We ran r²SCAN on the Ni_Co substitutional defect at the Σ11 (113) symmetric [1$\bar{1}$0]-tilt grain boundary in fluorite CoSi$_{2}$ (one Co atom replaced by solute per 0.94 nm² of GB, 1.3 Å from the boundary plane) (remark: not checked against measurements) and found that its segregation energy from a substitutional site in bulk CoSi2 (negative if bound) is 0.24 eV.